DFT results

crystal & symmetry & case & theory & remark & result \\
\hline
B2 RuTi & - & - & r2SCAN & doubtful: two programs disagree under PBEsol & index of refraction n for 589 nm light 5.697; imaginary refractive index (193 nm) 2.865 \\
Cu2NiAl3 & P4/mmm & - & r2SCAN & doubtful: two programs disagree under PBEsol & index of refraction n for 589 nm light 2.922; index of refraction n for 193 nm light 1.282 \\
Sr2Au10AlGa & P-4m2 & - & MVS & doubtful & index of refraction n for 589 nm light 1.904; imaginary refractive index (589 nm) 4.046 \\
MoW4Nb3 & P4/mmm & -3% [110] uniaxial strain & TPSS & doubtful & index of refraction n for 589 nm light 3.508 \\
Mo7W5 & P2/m & +2% (001) biaxial strain, out-of-plane dimension fixed & PBEsol & doubtful & index of refraction n for 589 nm light 4.200 \\